DFT results

At the DFT (PBE) level, the (001) facet of arsenopyrite iron arsenide sulfide (10.5 Å slab) (remark: doubtful: it includes the strain energy of another functional's geometry) shows a surface energy of 1.30 J/m². According to MACE-MPA-0+D3(BJ) (machine-learned potential), the (001) surface of ScAlO3 (C2/m) (19.2 Å film) has a surface energy of 1.34 J/m². At the DFT (r2SCAN) level, a neutral S vacancy (VS) (site 2 of 4) in TaMo2ReS8 (Pmm2) (24-atom supercell, elemental reference states) (remark: doubtful: it includes the strain energy of another functional's geometry) shows a defect formation energy of 3.10 eV. At the DFT (LDA) level, a 2D sheet of MoAsI (R3m) (thickness of 3 layers) shows a density of states within about 0.2 eV of the Fermi level of 0.445 states/eV per atom. According to MACE-MPA-0 (machine-learned potential), the (010) surface of ZrTa2C3 (Pmmn) (9.1 Å film) has a surface energy of 1.94 J/m². At the DFT (PBE) level, TaW$_2$Ru$_9$ (P-3m1) (remark: doubtful: it includes the strain energy of another functional's geometry) shows an energy of formation of -0.07 eV per atom. At the LAK level, WMo3N4 (P-6m2) shows a density of states within about 0.4 eV of the Fermi level of 0.350 states/eV per atom. At the DFT (LDA) level, Br substituting for Te (site 1 of 2) in a sheet of MoSeTe (12.5% Br) (remark: doubtful) shows a work function of 5.07 eV.